Simulation summary

## Al3Ni2 (space group P-3m1), interstitial Ar (Ar(i)) diffusion
PBEsol on rescaled r2SCAN geometries results
remark: not checked against measurements; reaching this path from the most stable site may cost more
diffusion barrier in the (001) plane without zero-point correction: 0.97 eV
E_m in the (001) plane (incl. r2SCAN ZPE): 0.96 eV

## CH3 adsorbed on Al-terminated θ-CuAl2(001) precovered with 1.1 iPr-amd per nm², 1.83 nm² cell, iPr-amd: N,N'-diisopropylacetamidinate
rev-vdW-DF2 results
sum of net atomic Bader charges over the adsorbate: -0.75 e
adsorption-induced work function shift Δφ: 0.09 eV
highest harmonic wavenumber of the adsorbate: 2989 cm-1

## TaSi2 (space group P6222), C bound to the Ta vacancy
PBEsol on rescaled r2SCAN geometries results
remark: not checked against measurements
log₁₀ c_v for 50% C trapping at 100 °C (c_v in vacancies per host atom): -15.0
log₁₀ c_v for 50% C trapping at 400 °C (c_v in vacancies per host atom): -8.7
log₁₀ c_v for 50% C trapping at 800 °C (c_v in vacancies per host atom): -5.8

## ordered Hf0.5Zr0.5O2 (space group P21), point defect Fe(i), ordered compound, μ_i set to the pure elements
DFT-HSE06 results
remark: a lower state may be missing; a hybrid suits this metal reservoir poorly; not checked against measurements
formation energy in the 0 charge state with the Fermi level at the valence band maximum: 4.45 eV
formation energy in the -1 charge state with the Fermi level at the valence band maximum: 9.13 eV
formation energy in the -2 charge state with the Fermi level at the valence band maximum: 14.41 eV

## second transition state for Zr–O bond cleavage in Zr(OH)3-OZr(OH)3 (ZrO2 cluster model) by H3PO4 in aqueous solution, 3 further explicit waters, etchant at 1 mol/L, a path on which the metal first binds the new group; at this point: H transfer
B3LYP-D4/C-PCM results
internuclear distance of the scissile Zr–O bond to the leaving group: 2.137 Å
imaginary frequency magnitude: 951 cm-1

## GaAl3P4 (space group P-43m), Fe on Al's site, an ordered alloy
DD-RSH-CAM results
remark: this method missed its lab check on levels
zero-phonon energy for electron capture at a centre of charge 0: 1.28 eV
Franck–Condon shift for electron capture at charge 0: 0.15 eV
average phonon energy for electron capture in charge state 0: 45 meV
HR factor S, lower limit (e⁻ capture, charge state 0): 3.4
classical barrier for electron capture by multiphonon emission at a center of charge 0: 2.10 eV
vertical emission energy for radiative electron capture by the 0 state: 1.13 eV

## 4H-SiC (P63mc) with Pb on 1.56% of the C sites (7.6×10²⁰ cm⁻³), periodic array of neutral dopants, site beside 4 Si (hexagonal), at the undoped r2SCAN lattice, site symmetry 3m, no spin-orbit coupling
LAK on r2SCAN geometries results
remark: not checked against measurements; another form is close in energy, and other methods may prefer it
ratio of doped to pristine conduction band velocity where E_F would lie with one electron per dopant, corrected for the array's zone folding: 0.95
unfolded CB spectral weight at E_F assuming 1 e⁻ per dopant: 92 %
Pb contribution to the conduction band at the energy reached by filling it with one electron per dopant: 3.0 %
projected weight of the undoped conduction band on the atom to be replaced, at the level one electron per dopant would reach: 0.3 %

## Cu2O (space group Pn-3m), point defect Ag(i)
r2SCAN with HSE06 band edges results
remark: a lower state may be missing; a further charge may be stable
maximum stable charge state: 1 e
q_min (lowest stable charge state): 0.00 e

## Ir(111), with a quarter layer of O in fcc hollows (2×2), N atom (bonded to O and Co, and to Ir of the surface) of intact adsorbed Co(CO)3(NO), coverage 0.98 per nm²
r2SCAN on r2SCAN+rVV10 geometries results
remark: partly dissociated, with a bond stretched by over 18%; at best metastable, as a reacted form is lower
N Bader charge (ground state): 0.07 e
Bader charge of N with the core hole (hole charge included): -0.39 e
Bader electrons gained by the adsorbate upon core-hole creation (overestimates the charge transfer): 1.08

## Mo on W's site in free-standing monolayer WS2 (2H) under 2% biaxial tension
dielectric-dependent range-separated hybrid r2SCAN results
favored charge state with the Fermi energy at the gap centre: 0.00 e
sole thermodynamically stable charge: 0.00 e

## RuO2 (space group P42/mnm), interstitial Ar (Ar(i)) diffusion, at the highest-energy transition state for diffusion along [001], Ar coordinated by 6 O and 6 Ru
DFT-r2SCAN results
remark: run without spin, though r2SCAN would give the crystal moments
net Bader charge of argon: 0.02 e
Bader atomic volume of argon: 12.6 Å^3

## monoclinic HfO2 (space group P21/c), (C(O)–Lu(Hf)) defect complex, S = 1/2 center of charge 0 and roughly C1 symmetry, on the O site coordinated by 3 Hf at 2.08 Å on average
DFT-HSE06 results
summed spin population Σρ(C): 0.72 electrons
summed spin population Σρ(Hf): 0.07 electrons
summed spin population Σρ(Lu): 0.00 electrons
summed spin population Σρ(O): 0.21 electrons